First-principles data

GGA-PBE gives the (100) face of TiSi2-type TiGe$_{2}$ (3.7 Å film) a density of states within about 0.2 eV of the Fermi level of 0.663 states/eV per atom.